Calculated properties

In0.25Ga0.75As0.3125P0.6875/In0.5Al0.5P on GaAs(001) | HSE06 with spin–orbit coupling | conduction band offset ΔE_c (positive if lower in In0.25Ga0.75As0.3125P0.6875): 0.00840 eV | valence band offset ΔE_v (positive if lower in In0.5Al0.5P): 0.483 eV | theoretical bandgap of In0.25Ga0.75As0.3125P0.6875: 1.71 eV | theoretical bandgap of In0.5Al0.5P: 2.20 eV
scandium chloride (0001) grown on molybdenum diselenide (0001) | r²SCAN+rVV10 | work of separation per unit area: 0.208 J m-2 | minimum interfacial distance: 3.59 Å | dipole potential step across the interface: -0.0311 eV
barium aluminate (0001) with an indium monoselenide (0001) [P-6m2] overlayer | r²SCAN+rVV10 with HSE06 band edges | valence band offset ΔE_v (positive if lower in BaAl2O4): 1.14 eV | conduction band offset ΔE_c (positive if lower in BaAl2O4): -3.40 eV
Fd-3m YNi2(100) on Fd-3m C(100), fit 2 | r²SCAN+rVV10 | minimum interfacial distance: 2.07 Å | dipole potential step across the interface: -2.45 eV
Ba2ZnO3(001) with a Ga2AsP(100) [zincblende (110)] overlayer | r²SCAN+rVV10 with HSE06 band edges | valence band offset ΔE_v (positive if lower in Ba2ZnO3): 2.41 eV | conduction band offset ΔE_c (positive if lower in Ba2ZnO3): -0.302 eV
potassium bromide (100) grown on silver indium oxide (01-12) | r²SCAN+rVV10 | work of separation per unit area: 0.470 J m-2 | minimum interfacial distance: 2.85 Å | dipole potential step across the interface: -1.00 eV
P63mc CdS(11-20) on Pm-3m CsPbF3(110) | r²SCAN+rVV10 with HSE06 band edges | valence band offset ΔE_v (positive if lower in CsPbF3): -0.949 eV | conduction band offset ΔE_c (positive if lower in CsPbF3): -1.52 eV
monolayer tin diselenide stacked on monolayer palladium disulfide | r²SCAN+rVV10 with HSE06 band edges | conduction band offset ΔE_c (positive if lower in PdS2): -1.03 eV
Na4Mg3CdZn4Al4S16 in I-4 | r2SCAN meta-GGA | magnetic moment per atom: 0.00 μ_B/atom
zinc selenide (110) with a molybdenum trioxide (100) overlayer | r²SCAN+rVV10 with HSE06 band edges | valence band offset ΔE_v (positive if lower in ZnSe): -2.97 eV | conduction band offset ΔE_c (positive if lower in ZnSe): -2.11 eV
ScRh3(100) on a calcium sulfide (100) substrate | r²SCAN+rVV10 with HSE06 band edges (remark: this method failed a lab check: a barrier's change between two metals on one substrate) | Φ_Bn: 0.289 eV | Φ_Bp: 3.11 eV
Fm-3m NaCl(100) on Pm-3m TlCl(100) | r²SCAN+rVV10 with HSE06 band edges | valence band offset ΔE_v (positive if lower in TlCl): -2.61 eV | conduction band offset ΔE_c (positive if lower in TlCl): 1.81 eV
Fd-3m Si(100) on C2/m AlNbO4(20-1) | r²SCAN+rVV10 | work of separation per unit area: 1.19 J m-2 | minimum interfacial distance: 1.74 Å | dipole potential step across the interface: 1.04 eV
interface between sodium and zinc sulfide (110) | r²SCAN with HSE06 band edges (remark: this method failed a lab check: a barrier's change between two contacts on one III–V crystal; this method failed a lab check: a barrier's change between two nitrides or other such compounds on Si or Ge) | Φ_Bn: 0.388 eV | Φ_Bp: 2.97 eV
germanium–GaP1−xSbx (x = 0.5) heterointerface on a (110) GaAs substrate | HSE06 with spin–orbit coupling (remark: this method failed a lab check: barrier for electrons) | conduction band offset ΔE_c (positive if lower in Ge): 0.155 eV
calcium fluoride (111) grown on titanium dioxide (110) [P42/mnm] | r²SCAN+rVV10 | work of separation per unit area: 0.957 J m-2 | minimum interfacial distance: 1.94 Å | dipole potential step across the interface: -0.566 eV
P-3m1 HfS2(0001) on Fm-3m ZrO2(111), fit 2 | r²SCAN+rVV10 with HSE06 band edges | valence band offset ΔE_v (positive if lower in ZrO2): 1.11 eV | conduction band offset ΔE_c (positive if lower in ZrO2): -2.04 eV
cubic cadmium selenide (110) grown on bismuth stannate (110) | r²SCAN+rVV10 | work of separation per unit area: 0.507 J m-2 | minimum interfacial distance: 2.36 Å | dipole potential step across the interface: 0.202 eV
barium fluoride (111) grown on barium sulfide (100) | r²SCAN+rVV10 | work of separation per unit area: 0.403 J m-2 | minimum interfacial distance: 2.72 Å | dipole potential step across the interface: -0.172 eV
Co2FeAl(110) grown on calcium fluoride (110), lattice match 2 | r²SCAN+rVV10 | minimum interfacial distance: 1.89 Å | dipole potential step across the interface: 2.27 eV
indium(101) on a Mg4Ta2O9(0001) substrate | r²SCAN+rVV10 with HSE06 band edges (remark: this method failed a lab check: a barrier's change between two metals on one substrate) | Φ_Bn: 2.46 eV | Φ_Bp: 3.43 eV
Fm-3m Pt(111) on Fm-3m RbBr(100) | r²SCAN+rVV10 (remark: this method failed a lab check: work of separation) | work of separation per unit area: 0.568 J m-2
ThRh3(100) grown on barium oxide (100) | r²SCAN+rVV10 (remark: this method failed a lab check: work of separation) | work of separation per unit area: 1.56 J m-2
potassium fluoride (100) grown on beryllium selenide (110) | r²SCAN+rVV10 | work of separation per unit area: 0.165 J m-2 | minimum interfacial distance: 3.36 Å | dipole potential step across the interface: -0.196 eV